When Fe6Sn2GeSi3 [P-6m2] is calculated with WC (remark: doubtful: it includes the strain energy of another functional's geometry), the excess enthalpy over a mechanical mixture of P-6m2 Fe2GeSi and P-6m2 Fe2SnSi is -19.65 meV/atom.